DFT (r2SCAN) predicts that Al2La6Ge (P-62m, no. 189) has a La 5d projected DOS at the Fermi level (states/eV per La atom) of 0.74, a La 4f projected DOS at the Fermi level (states/eV per La atom) of 0.073, an Al 3p projected DOS at the Fermi level (states/eV per Al atom) of 0.33, a Ge 4s projected DOS at the Fermi level (states/eV per Ge atom) of 0.027 and a Ge 4p projected DOS at the Fermi level (states/eV per Ge atom) of 0.18.
DFT (r2SCAN) predicts that ScZr2Ru2 (Cmcm) has a Sc 3d projected DOS at the Fermi level (states/eV per Sc atom) of 0.29, a Zr 4d projected DOS at the Fermi level (states/eV per Zr atom) of 0.45 and a Ru 4d projected DOS at the Fermi level (states/eV per Ru atom) of 0.22.
DFT (r2SCAN) gives CsCl-type GdCd (Pm-3m) a Gd 5d projected DOS at the Fermi level (states/eV per Gd atom) of 0.81, a Gd 4f projected DOS at the Fermi level (states/eV per Gd atom) of 0.042 and a Cd 4d projected DOS at the Fermi level (states/eV per Cd atom) of 0.009.
DFT (r2SCAN) predicts that Pd2P (Fm-3m, no. 225) has a Pd 4d projected DOS at the Fermi level (states/eV per Pd atom) of 0.48 and a P 3p projected DOS at the Fermi level (states/eV per P atom) of 0.65.
r2SCAN+rVV10 predicts that Te2Se (P6_3/mmc, no. 194) has a Te 5s projected DOS at the Fermi level (states/eV per Te atom) of 0.005, a Te 5p projected DOS at the Fermi level (states/eV per Te atom) of 0.085 and a Se 4p projected DOS at the Fermi level (states/eV per Se atom) of 0.077.
DFT (r2SCAN) predicts that Zn6AgPtSr2 (C2/m, no. 12) has a Sr 4d projected DOS at the Fermi level (states/eV per Sr atom) of 0.79, a Pt 5d projected DOS at the Fermi level (states/eV per Pt atom) of 0.25, an Ag 4d projected DOS at the Fermi level (states/eV per Ag atom) of 0.051 and a Zn 3d projected DOS at the Fermi level (states/eV per Zn atom) of 0.009.
r2SCAN+rVV10 gives CuNiS4 (C2/c) a Cu 3d projected DOS at the Fermi level (states/eV per Cu atom) of 0.31, a Ni 3d projected DOS at the Fermi level (states/eV per Ni atom) of 0.52 and a S 3p projected DOS at the Fermi level (states/eV per S atom) of 0.32.
DFT (r2SCAN) predicts that Li2CdGe (Fm-3m) has a Cd 4d projected DOS at the Fermi level (states/eV per Cd atom) of 0.015, a Ge 4s projected DOS at the Fermi level (states/eV per Ge atom) of 0.029 and a Ge 4p projected DOS at the Fermi level (states/eV per Ge atom) of 0.92.
DFT (r2SCAN) predicts that La7Sn (Fm-3m) has a La 5d projected DOS at the Fermi level (states/eV per La atom) of 1.08, a La 4f projected DOS at the Fermi level (states/eV per La atom) of 0.12, a Sn 5s projected DOS at the Fermi level (states/eV per Sn atom) of 0.014 and a Sn 5p projected DOS at the Fermi level (states/eV per Sn atom) of 0.55.
DFT (r2SCAN) gives SnGaZn (I4mm, no. 107) a Zn 3d projected DOS at the Fermi level (states/eV per Zn atom) of 0.009, a Ga 4s projected DOS at the Fermi level (states/eV per Ga atom) of 0.13, a Ga 4p projected DOS at the Fermi level (states/eV per Ga atom) of 0.31, a Sn 5s projected DOS at the Fermi level (states/eV per Sn atom) of 0.086 and a Sn 5p projected DOS at the Fermi level (states/eV per Sn atom) of 0.39.
r2SCAN+U predicts that CuMg14VO16 (Pmmm) has a Cu 3d projected DOS at the Fermi level (states/eV per Cu atom) of 0.43, a V 3d projected DOS at the Fermi level (states/eV per V atom) of 0.88 and an O 2p projected DOS at the Fermi level (states/eV per O atom) of 0.017.
DFT (r2SCAN) gives Ta4Ru5Zn (P4/mmm) a Ta 5d projected DOS at the Fermi level (states/eV per Ta atom) of 0.71, a Ru 4d projected DOS at the Fermi level (states/eV per Ru atom) of 0.57 and a Zn 3d projected DOS at the Fermi level (states/eV per Zn atom) of 0.006.
DFT (r2SCAN) gives SrPd6SiAs3 (P-6m2) a Sr 4d projected DOS at the Fermi level (states/eV per Sr atom) of 0.32, a Pd 4d projected DOS at the Fermi level (states/eV per Pd atom) of 0.42, a Si 3p projected DOS at the Fermi level (states/eV per Si atom) of 0.64, an As 4s projected DOS at the Fermi level (states/eV per As atom) of 0.13 and an As 4p projected DOS at the Fermi level (states/eV per As atom) of 0.59.
r2SCAN+rVV10 predicts that U2NaRb3Se6 (C2/m, no. 12) has a U 6d projected DOS at the Fermi level (states/eV per U atom) of 0.053, a U 5f projected DOS at the Fermi level (states/eV per U atom) of 0.87 and a Se 4p projected DOS at the Fermi level (states/eV per Se atom) of 0.041.
DFT (r2SCAN) gives La2Cu3In5 (Ibam) a La 5d projected DOS at the Fermi level (states/eV per La atom) of 0.84, a La 4f projected DOS at the Fermi level (states/eV per La atom) of 0.082, a Cu 3d projected DOS at the Fermi level (states/eV per Cu atom) of 0.10, an In 5s projected DOS at the Fermi level (states/eV per In atom) of 0.038 and an In 5p projected DOS at the Fermi level (states/eV per In atom) of 0.32.
r2SCAN+rVV10 gives La8P3Se4S (R-3m, no. 166) a La 5d projected DOS at the Fermi level (states/eV per La atom) of 0.52, a La 4f projected DOS at the Fermi level (states/eV per La atom) of 0.093, a P 3p projected DOS at the Fermi level (states/eV per P atom) of 0.052, a Se 4p projected DOS at the Fermi level (states/eV per Se atom) of 0.054 and a S 3p projected DOS at the Fermi level (states/eV per S atom) of 0.033.
DFT (r2SCAN) predicts that CaPdGe (P-62m) has a Ca 3d projected DOS at the Fermi level (states/eV per Ca atom) of 0.31, a Pd 4d projected DOS at the Fermi level (states/eV per Pd atom) of 0.18, a Ge 4s projected DOS at the Fermi level (states/eV per Ge atom) of 0.029 and a Ge 4p projected DOS at the Fermi level (states/eV per Ge atom) of 0.51.
DFT (r2SCAN) predicts that InTaS2 (P63/mmc) has an In 5s projected DOS at the Fermi level (states/eV per In atom) of 0.20, an In 5p projected DOS at the Fermi level (states/eV per In atom) of 0.18, a Ta 5d projected DOS at the Fermi level (states/eV per Ta atom) of 0.70 and a S 3p projected DOS at the Fermi level (states/eV per S atom) of 0.12.
DFT (r2SCAN) gives Pt5HfSi (P4/mmm, no. 123) a Hf 5d projected DOS at the Fermi level (states/eV per Hf atom) of 0.072, a Pt 5d projected DOS at the Fermi level (states/eV per Pt atom) of 0.090 and a Si 3p projected DOS at the Fermi level (states/eV per Si atom) of 0.14.
DFT (r2SCAN) predicts that ZrPd4Zn2Ga (P4/mmm) has a Zr 4d projected DOS at the Fermi level (states/eV per Zr atom) of 1.10, a Pd 4d projected DOS at the Fermi level (states/eV per Pd atom) of 0.22, a Zn 3d projected DOS at the Fermi level (states/eV per Zn atom) of 0.009, a Ga 4s projected DOS at the Fermi level (states/eV per Ga atom) of 0.094 and a Ga 4p projected DOS at the Fermi level (states/eV per Ga atom) of 0.37.
DFT (r2SCAN) gives Fe2Er3Ge3 (Cmcm, no. 63) an Er 5d projected DOS at the Fermi level (states/eV per Er atom) of 0.40, a Fe 3d projected DOS at the Fermi level (states/eV per Fe atom) of 1.11, a Ge 4s projected DOS at the Fermi level (states/eV per Ge atom) of 0.010 and a Ge 4p projected DOS at the Fermi level (states/eV per Ge atom) of 0.11.
DFT (r2SCAN) predicts that Ru2FeSc3 (P4/mmm, no. 123) has a Sc 3d projected DOS at the Fermi level (states/eV per Sc atom) of 0.42, a Fe 3d projected DOS at the Fermi level (states/eV per Fe atom) of 0.95 and a Ru 4d projected DOS at the Fermi level (states/eV per Ru atom) of 0.28.
DFT (r2SCAN) gives CuRhSi (P4/nmm, no. 129) a Rh 4d projected DOS at the Fermi level (states/eV per Rh atom) of 0.14, a Cu 3d projected DOS at the Fermi level (states/eV per Cu atom) of 0.038 and a Si 3p projected DOS at the Fermi level (states/eV per Si atom) of 0.15.
DFT (r2SCAN) predicts that Zn3Pd9La (C2/m, no. 12) has a La 5d projected DOS at the Fermi level (states/eV per La atom) of 0.40, a La 4f projected DOS at the Fermi level (states/eV per La atom) of 0.038, a Pd 4d projected DOS at the Fermi level (states/eV per Pd atom) of 0.25 and a Zn 3d projected DOS at the Fermi level (states/eV per Zn atom) of 0.009.